{"formula": "Ni₂Ge", "sg": "No. 129", "xc": "r²SCAN", "free-carrier plasma frequency [eV]": 3.13, "rms Fermi velocity ⟨v_F²⟩^(1/2) [×10⁵ m/s]": 3.94, "ρλ [×10⁻¹⁶ Ω m²]": 23.3, "min. plasma freq. [eV]": 2.75, "ħω_p (max) [eV]": 3.30, "ρλ along the most favorable axis [×10⁻¹⁶ Ω m²]": 20.0}
{"formula": "Ba₄RhAu", "sg": "No. 14", "xc": "r²SCAN", "DOS at the Fermi level (SOC included) [per eV per atom]": 0.39}